A Ga atom (bonded to 4 O; to 5 O without the defect; 2.28 Å from the defect) at an O vacancy holding one H (charge +1; as H on metal; the missing O was bonded to 1 In and 2 Ga; nearest metals Ga at 1.7 Å, In at 2.1 Å, Ga at 2.3 Å, Ga at 3.2 Å and Ga at 3.4 Å) in a-InGaO (In:Ga = 1:5) was studied in LAK on r2SCAN geometries (remark: such values missed their lab check; a learned potential made the glass), where its ⁷¹Ga NMR quadrupolar coupling parameter C_Q equals 22.5 MHz.

A Ga atom (bonded to 5 O at 1.90 to 2.18 Å) (the lower in coupling of 2 such) in a-InGaO (In:Ga = 1:2) (no defects, quench #4) was studied in r2SCAN with semicore states (remark: such values missed their lab check; a learned potential made the glass), where its ⁷¹Ga NMR quadrupolar coupling parameter C_Q equals -12.2 MHz.

Within HSE06 on r2SCAN geometries, a Ga atom (bonded to 4 O; 2.09 Å from the defect) at an O vacancy with one H 2.8 Å away (charge -1; as H on metal; the missing O was bonded to 2 Ga and 1 Zn; the metals nearest to the vacant site are Ga at 1.5 Å, Zn at 1.9 Å, Ga at 2.1 Å, Zn at 3.3 Å and Ga at 3.4 Å) in a-GaZnO (Ga:Zn = 1:1) (remark: such values missed their lab check; a learned potential made the glass; metals trap two of the electrons) is found to have a ⁷¹Ga NMR quadrupolar coupling parameter C_Q of 19.4 MHz.